Calculated properties

BC2P [P2221], -2.4% uniaxial strain along [100] / PBE / strain energy: 7.640 meV/atom / uniaxial stress (tension positive): -12.00 GPa
LiIr [P-6m2], +2.25% shear deformation between [0001] and [11-20] / LDA (VWN) / near-Fermi-level density of states (DOS, window half-width ≈ 0.2 eV): 0.629 states/eV per atom